Computed values

CaIrIn2 (space group Pnma)
functional: r2SCAN
bulk modulus B: 80 GPa